First-principles data

| Formula | Space group | System | Functional | Result |
|---|---|---|---|---|
| Rh₃Ru₃K₂P₅ | I4̄m2 | - | r2SCAN+rVV10 | magnetic moment 0.0 μB per atom |
| SnSiS₃ | Pnma | (011) facet | r2SCAN+rVV10 | surface energy per unit area 0.2 J/m2 |
| Cs2PdPt2S4 | Fmmm | - | r2SCAN+rVV10 | mean atomic volume 26 Å³/atom |
| InP: InP with 2 N added, and 2 In and 1 P removed, structure 324a20 | - | - | PBEsol | energy relative to the initial configuration -1.99 eV |